First-principles data

A (110) slab of RhZnSn (F-43m) (8.6 Å film) was studied in HSE06 hybrid DFT, where its calculated Eg equals 0.00 eV.
Within DFT (PBEsol), a (100) slab of LaRhNiSi2 (I-4m2) (8.1 Å film) is found to have a calculated Eg of 0.00 eV.
A (001) slab of Cs2CaF4 (I4/mmm) (22.1 Å film) was studied in HSE06 hybrid DFT, where its calculated Eg equals 6.89 eV.
MnPtAl (P63/mmc) was studied in PBEsol+DMFT, where its calculated Eg equals 0.00 eV.
Within r2SCAN meta-GGA, Co3NiIn12 (Amm2) is found to have a calculated Eg of 0.00 eV.
The (11-20) surface of RbHgBiBr6 (P312) (3.7 Å film) was studied in HSE06 hybrid DFT, where its calculated Eg equals 3.71 eV.
Within HISS, a two-dimensional crystal of HfVSe3Te (Cm) (2 layers) is found to have a calculated Eg of 0.00 eV.
MoWRu5Cu (Amm2) was studied in r2SCAN meta-GGA, where its calculated Eg equals 0.00 eV.
Within LDA (VWN), Lu2AuCu (Pmc21) is found to have a calculated Eg of 0.00 eV.
LaSnSe (P4/nmm) was studied in HSE06 hybrid DFT, where its calculated Eg equals 0.00 eV.
The (100) surface of Al2BP3 (Imm2) (9.0 Å film) was studied in mTASK, where its calculated Eg equals 1.68 eV.
SnGe2Si4C3 (Cm) was studied in DFT (PBEsol), where its calculated Eg equals 0.00 eV.
A two-dimensional crystal of ZrTiS2Se2 (P2/m) (2 layers) was studied in LDA (VWN), where its calculated Eg equals 0.00 eV.
A film with its surfaces parallel to the (10-10) planes of Sc3Pt2Ga3 (about 12 Å thick (on the ordered crystal's own axes)) was studied in DFT (PBEsol), where its calculated Eg equals 0.00 eV.
A (11-20) slab of FrYO2 (P63/mmc) (5.3 Å film) was studied in DFT (PBEsol), where its calculated Eg equals 1.43 eV.
Mg2MnI6 (P-31m) was studied in HISS, where its calculated Eg equals 4.40 eV.
Within HSE06 hybrid DFT, a (10-10) film of RhPdAs (about 11 Å thick (on the ordered crystal's own axes), with Pt for the outermost Pd) is found to have a calculated Eg of 0.00 eV.
Within HSE06 hybrid DFT, La2Ni2O5 (C2/c) is found to have a calculated Eg of 2.84 eV.
A (110) slab of Sc2FePt (P4/mmm) (4.5 Å film) was studied in PBEsol+DMFT, where its calculated Eg equals 0.00 eV.
A film with its surfaces parallel to the (100) planes of Ti2ZnAl3 (about 8 Å thick (on the ordered crystal's own axes), with In for the outermost Al) was studied in HSE06 hybrid DFT, where its calculated Eg equals 0.00 eV.
A (010) slab of AuGaS2 (Cc) (12.6 Å film) was studied in HSE06 hybrid DFT, where its calculated Eg equals 2.69 eV.
Co3Cu5 (P2/m) was studied in r2SCAN meta-GGA, where its calculated Eg equals 0.00 eV.
Within DFT (PBEsol), Hf2Ti3MoSi4 (Pm) is found to have a calculated Eg of 0.00 eV.
Within HSE06 hybrid DFT, a (10-10) slab of Zr3Pt2AuAl3 (P-62m) (17.7 Å film) is found to have a calculated Eg of 0.00 eV.
Hf2Ta2CN3 (P-3m1) was studied in AM05, where its calculated Eg equals 0.00 eV.
Within HSE06 hybrid DFT, Mo2RhNi (Pmmm) is found to have a calculated Eg of 0.00 eV.
Within HSE06 hybrid DFT, a (11-20) slab of CsIBr2 (R-3m) (6.4 Å film) is found to have a calculated Eg of 3.18 eV.
K2AuBr5 (C2/m) was studied in HSE06 hybrid DFT, where its calculated Eg equals 1.56 eV.
NiV2O6 (Amm2) was studied in DFT (PBEsol), where its calculated Eg equals 0.15 eV.
A (001) slab of Au3Ag2In2 (P-1) (6.6 Å film) was studied in DFT (PBEsol), where its calculated Eg equals 0.00 eV.
Within DFT-LDA, the (311) surface of CaF2 (Fm-3m) (6.5 Å film) is found to have a calculated Eg of 6.07 eV. Measurements on bulk CaF2 (fluorite, Fm-3m) find a band gap of 12.0 eV.
Within HSE06 hybrid DFT, a (11-20) slab of V3Cr4 (R3m) (8.1 Å film) is found to have a calculated Eg of 0.00 eV.